First-principles data

Formula, Space group, Case, Method, Remark, Result
Sc4WMn5, No. 123, -, r²SCAN, doubtful, density of states within about 0.2 eV of the Fermi energy 1.018 states/eV per atom; spin polarization near E_F -38.15 %; largest local magnetic moment (spin contribution) 3.899 μB; Poisson's ratio (Voigt–Reuss–Hill average) 0.243; longitudinal sound velocity v_l (polycrystalline) 4.591 km s⁻¹; aggregate shear-wave velocity V_S 2.676 km s⁻¹
VTa2Si2, P4/mbm, -, PBEsol, -, density of states within about 0.2 eV of the Fermi energy 0.719 states/eV per atom
CoPtNiSi3, Pmm2, -, PBEsol, -, density of states within about 0.2 eV of the Fermi energy 0.548 states/eV per atom
Rh4NiCu5, No. 156, -, PBEsol, -, density of states within about 0.2 eV of the Fermi energy 1.064 states/eV per atom; spin polarization near E_F -12.92 %; largest local magnetic moment (spin contribution) 0.635 μB
Nb2MoO6, No. 162, -, BLYP+SOC, -, density of states within about 0.2 eV of the Fermi energy 0.719 states/eV per atom
Fe2Co5Ni, I4/mmm, -2% uniaxial strain along [001], r²SCAN, -, density of states within about 0.2 eV of the Fermi energy 0.576 states/eV per atom; spin polarization near E_F -58.46 %; largest local magnetic moment (spin contribution) 2.946 μB; atomic orbital magnetic moment (most magnetic element) 0.052 μB; elastic strain energy 1.546 meV/atom; axial stress under uniaxial loading (tensile positive) -2.041 GPa
LaLuCu2Ni2, No. 164, -, LDA, -, density of states within about 0.2 eV of the Fermi energy 0.620 states/eV per atom
Hf5Ru3, P4/mmm, on the lattice of Ti5Ru3, r2SCAN-L, -, density of states within about 0.2 eV of the Fermi energy 0.550 states/eV per atom
CaPdP, P63/mmc, -, LDA, -, density of states within about 0.2 eV of the Fermi energy 0.619 states/eV per atom
Ti2Rh, I4/mmm, -, r²SCAN, -, density of states within about 0.2 eV of the Fermi energy 0.422 states/eV per atom; mean Fermi velocity ⟨v_F⟩ 4.429 10⁵ m/s
Y5ScFe2O2, No. 38, -, HSE06, doubtful: the cell isn't fully relaxed, density of states within about 0.2 eV of the Fermi energy 0.478 states/eV per atom; spin polarization near E_F 23.86 %; largest local magnetic moment (spin contribution) 3.283 μB
titanium disulfide (TiS2), No. 166, at 4 GPa, LDA, -, density of states within about 0.2 eV of the Fermi energy 0.246 states/eV per atom; mean Fermi velocity ⟨v_F⟩ 3.798 10⁵ m/s